Simulation summary

## Fe6ZnGe (space group P4/mmm), (001) plane strained biaxially by -1.6%
r²SCAN results
lattice constant a: 3.583 Å
lattice constant c: 7.428 Å
density: 8.240 g/cm³
mean distance to the nearest neighbour: 2.533 Å
shortest distance from Ge to its first shell of neighbours: 2.533 Å
longest distance from Ge to its first shell of neighbours: 2.579 Å

## TiNbMo4 (space group P-3m1)
r²SCAN results
lowest optical phonon at the zone centre (negative if imaginary): 175.3 cm⁻¹

## Sr2CAs2ClBr (space group Cm), -1.5% uniaxial deformation along [010]
HSE06 results
lattice constant a: 9.001 Å
lattice constant b: 5.373 Å
lattice constant c: 8.975 Å
density: 3.607 g/cm³
mean distance to the nearest neighbour: 2.444 Å
shortest distance from C to its first shell of neighbours: 1.748 Å

## TiMoSi (space group Ima2)
r²SCAN results
phonon-limited resistivity at 300 K: 53.8 μΩ cm